Simulation summary

[PET-OMat-S (machine-learned potential)] InAlPSb in P3m1, neutral Sb-on-Al antisite, 36-atom cell, from the pure elements: E_f = 1.75 eV
[revPBE] IrRhO4 in Cmmm, No. 65, neutral vacant iridium site, 24-atom cell, chemical potentials of the pure elements (remark: doubtful: it includes the strain energy of another functional's geometry): E_f = 3.88 eV
[PET-MAD-S 1.6 (machine-learned potential)] PdTiGe in P31m, No. 157, neutral vacant germanium site (next to 6 Pd and 3 Ti), 27-atom cell, chemical potentials of the pure elements: E_f = 1.34 eV
[AM05] NaLiClBr in R3m, neutral Br vacancy, 28-atom cell, from the pure elements (remark: doubtful: it includes the strain energy of another functional's geometry): E_f = 3.93 eV
[SevenNet-l3i5+D3(BJ) (machine-learned potential)] GaYSe3 in P3m1, No. 156, neutral vacant selenium site (next to 3 Ga), 35-atom cell, chemical potentials of the pure elements: E_f = 2.82 eV
[r2SCAN] CdZnTe2 in P3m1, neutral Cd-on-Zn antisite, 36-atom cell, from the pure elements (remark: doubtful): E_f = -0.08 eV
[PBE] ordered LiTa0.5Nb0.5O3 in R3, No. 146, neutral niobium on the lithium site (site 1 of 2), 40-atom cell, chemical potentials of the pure elements: E_f = 2.58 eV
[AM05] NaBH4 in P4_2/nmc, No. 137, neutral vacant hydrogen site, 24-atom cell, chemical potentials of the pure elements (remark: doubtful: it includes the strain energy of another functional's geometry): E_f = 2.00 eV
[PBE] lautite (CuAsS), neutral vacant sulfur site, 24-atom cell, chemical potentials of the pure elements: E_f = 1.73 eV
[PBE] Cd5SSe4 in Imm2, neutral Cd vacancy (next to 4 Se), 30-atom cell, from the pure elements: E_f = 3.37 eV
[GFN1-xTB (tight binding)] Ru in Fm-3m, No. 225, neutral lattice vacancy, 27-atom cell, chemical potentials of the pure elements: E_f = 0.67 eV
[rev-vdW-DF2] Bi3Y4Sb in Pm-3m, No. 221, neutral antimony on the bismuth site, 32-atom cell, chemical potentials of the pure elements (remark: doubtful: it includes the strain energy of another functional's geometry): E_f = -0.50 eV